[PBEsol on HSE06 geometries] B1 MgO, Na_{Mg}-N_{O} pair, charge +3, spin 1/2, about C1 symmetry, nucleus: Mg with 5 O at 1.87 to 2.47 Å and 1 N at 1.96 Å, 1.96 Å from the atom with the most spin (remark: the isotropic part lacks core polarization): ²⁵Mg isotropic hyperfine coupling constant = -8.14 MHz, axial component b of the ²⁵Mg hyperfine tensor (A∥ = A_iso + 2b) = -1.42 MHz